Calculated properties

## ordered Hf0.5Zr0.5O2 (P2_1, No. 4), Si_O center, ordered alloy, Wyckoff position 2a, neighbors: 2 Zr + 1 Hf + 1 O, mean distance 2.21 Å
G₀W₀@r2SCAN + r2SCAN relaxation energies results
remark: a charge may not be stable; the host's gap may be too narrow; not converged with the cell's size; not checked against measurements
transition level ε(2+/+) measured from the VBM: 4.00 eV
transition level ε(+/0) measured from the VBM: 3.99 eV

## AlRu (Pm-3m, No. 221), free-standing 0.78 nm thick (111) film, thickness 9 atomic layers, two Al-terminated surfaces, plus an ordered top-side F adlayer, areal density 6.5 at./nm², T = 300 K, I ∥ [10-1]
RPBE on rescaled r2SCAN geometries results
remark: not checked against measurements
G_ball/W: 5.56 G₀/nm
area-specific ballistic conductance G_bal/A: 0.549 ×10¹⁵ S/m²
specific ballistic conductance (G/A) divided by its bulk value: 0.414
conductivity normalised by its bulk value at the same constant τ: 0.226
ballistic conductance relative to the clean film along the same crystal direction: 1.09

## Nb5P3 (Pnma)
rev-vdW-DF2 results
remark: not checked against measurements
harmonic formation enthalpy at 298 K relative to solid Nb and black P: -0.911 eV atom⁻¹

## cristobalite-like GeSe2 (I-42d, No. 122), Mo_Ge center, under the most favourable growth conditions for the dopant, Δμ_Mo = -1.42 eV and Δμ_Ge = -0.06 eV relative to the elemental phases
r2SCAN+rVV10 with HSE06 band edges results
remark: an unsure finite-size correction; not checked against measurements
charge-state -4 formation energy (EF at the VB maximum): 10.70 eV

## wurtzite Ga0.75Sc0.25N containing 8.33 at.% lanthanum relative to total cations, 0 GPa, Ga32Sc12La4N48 quasirandom supercell, single configuration
r2SCAN+rVV10 results
cell volume divided by the number of cation sites: 25.33 Å³
axial ratio c/a: 1.571
mean dimensionless internal parameter, u: 0.3877

## bare TiN(100) surface relative to an amorphous Si3N4 surface with NH2 and NH densities of 4.3 and 4.3 nm⁻², initial uptake of bis(cyclopentadienyl)ruthenium after the inhibitor pyridine (100 Pa; a layer with a one-molecule gap in each cell wherever it stays), 10 Pa precursor partial pressure
transition-state theory on optB88-vdW//r2SCAN+rVV10 (no better than guessing on published processes) results
remark: r2SCAN+rVV10 missed its lab check on sticking probabilities; first steps on ideal surfaces, not a film's selectivity; one patch of a glass that a learned potential made; the limits are for a further step that takes 1 s or no time; the slab has a lower form; this approach missed its lab check on selectivity; uptake on TiN(100) is rough
lower limit of lg(r_TiN(100)/r_Si3N4) at 150 °C: -9.6
lower limit of lg(r_TiN(100)/r_Si3N4) at 250 °C: -10.0
lower limit of lg(r_TiN(100)/r_Si3N4) at 350 °C: -8.9
upper bound on log10(r_TiN(100)/r_Si3N4) at 150 °C: 0.8
upper bound on log10(r_TiN(100)/r_Si3N4) at 250 °C: 0.8
upper bound on log10(r_TiN(100)/r_Si3N4) at 350 °C: 0.8

## amorphous Ta2O5 with 4.7 OH per nm², tetrakis(dimethylamido)hafnium adsorbed on a full inhibitor layer of (dimethylamino)trimethylsilane (bound by SiMe3(NMe2) + H* → SiC3H9* + C2H7N; 3.9 per nm²), 1.27 nm² cell
transition-state theory on r2SCAN+rVV10 results
remark: not checked against measurements; one patch of a glass that a learned potential made; the slab has a lower form; with estimated vibrations
log10 of the rate constant for non-dissociative desorption in s⁻¹ at 150 °C: 12.2

## a free-standing (100) film of 6 cation layers cut from antipolar orthorhombic (Pbca) ZrO2, indexed on a 10.1 × 5.3 × 5.1 Å cell, at +3% biaxial strain, bare
one-shot HSE06 on r2SCAN+rVV10 orbitals and geometries results
remark: not checked against measurements; it may have no barrier to the lower form; only metastable; the k-mesh can miss a band edge
mean electron affinity χ of the two faces, referenced to the bulk conduction band minimum: 3.33 eV

## an isolated pair of neutral P and Bi atoms, lowest electronic state found, classical scattering by the repulsive part of the potential, by centre-of-mass energy
scalar-relativistic MP2 results
remark: not checked against measurements
cross section for momentum transfer at an energy of 100 eV: 4.52 Å²
cross section for momentum transfer at an energy of 300 eV: 2.75 Å²
cross section for momentum transfer at an energy of 1000 eV: 1.47 Å²

## ZnO, F_O center, N_defect = 1e20 cm^-3, charge state +1, free-carrier scattering omitted
PBEsol (partly with r2SCAN force constants) + T-matrix and Boltzmann transport results
remark: the same calculation in r2SCAN missed its lab check on dopants that give free carriers
avg. phonon-defect scattering rate (ΔM only, f = 1.5 THz): 0.0018 ns⁻¹
avg. phonon-defect scattering rate (ΔM only, f = 2 THz): 0.0057 ns⁻¹
avg. phonon-defect scattering rate (ΔM only, f = 3 THz): 0.044 ns⁻¹
avg. phonon-defect scattering rate (ΔM only, f = 4 THz): 0.034 ns⁻¹

## dissociative electron attachment to gas-phase SiHCl2Br yielding SiCl2Br⁻ + H
CCSD(T)//ωB97X-D3(BJ) results
remark: not checked against measurements
thermochemical reaction threshold ΔE(0 K): 0.88 eV

## Sc+Ta co-substituted HfO2 with the tetragonal P42/nmc structure (cation-site fractions: 3.12% Sc, 3.12% Ta), 0 GPa, Hf30ScTaO64 quasirandom supercell, single configuration
LDA results
remark: the same calculation in r2SCAN+rVV10 missed its lab check
ΔE relative to the polar Pca2_1 phase: 67.4 meV per formula unit

## C (Fd-3m), Ce on C's site
HSE06 results
remark: not converged with the cell's size; not checked against measurements
emission bandwidth at 300 K for electron capture by a center of charge +1: 0.45 eV

## CHNH* dissociation into CH* and NH* on the Al/Rh-terminated RhAl(110) surface
r2SCAN+rVV10//rev-vdW-DF2 results
remark: the same calculation in rev-vdW-DF2 missed its lab check
activation energy from the adsorbed reactant: 1.48 eV

## amorphous-phase InGaZnO4, Zn atom (bonded to 4 O; 3.57 Å from the defect) at an O vacancy holding one H (charge -1; as H on metal; the missing O was bonded to 1 In, 1 Ga and 1 Zn; nearest metals In at 1.5 Å, Ga at 1.6 Å, Ga at 2.6 Å, Ga at 3.5 Å and Ga at 3.6 Å)
r²SCAN results
remark: such values missed their lab check; a learned potential made the glass; the structure isn't a minimum in HSE06; metals trap two of the electrons, and in HSE06 such forms are almost never as stable as charge +1
C_Q(⁶⁷Zn): 22.1 MHz
electric field gradient asymmetry parameter: 0.68

## hydroxylated monoclinic HfO2(-111) with 2.3×10¹⁴ terminal and 2.3×10¹⁴ bridging OH/cm², etch step *Hf + *OH + HI(g) → *Hf-I + H2O(g) (HI turning OH into H2O), 1.31 nm² slab cell
RPBE//r2SCAN+rVV10 results
remark: not checked against measurements
adsorption energy before reaction (negative if bound): 0.07 eV
E_rxn, isolated reactants to isolated products: -0.36 eV
overall reaction energy at the most favorable site found, separated reactants to separated products: -0.35 eV
reaction energy to the adsorbed products, referenced to the separated reactants, excluding desorption: -0.84 eV
product desorption energy: 0.48 eV